Task: estimate the DSH result for beta-tetrathiafulvalene (C₆H₄S₄).
Answer: theoretical smallest direct gap 3.922 eV

Task: estimate the r2SCAN meta-GGA result for Al₄NiCoIr₂ (space group #123).
Answer: density 10.13 g/cm³, mean distance to the nearest neighbour 2.509 Å, lattice constant a 4.156 Å, lattice constant c 5.791 Å and mean distance from the Ir site to its 8 nearest neighbours 2.582 Å

Q: What does evGW@r2SCAN give for HfIn₂SiO₇ (space group #8) (+1.6% axial strain in the [001] direction)?
A: The theoretical smallest direct gap is 5.497 eV.

Q: What does HSE06 hybrid DFT give for NiPd₄Mg₅ (space group #123)?
A: The theoretical band gap is 0.0 eV.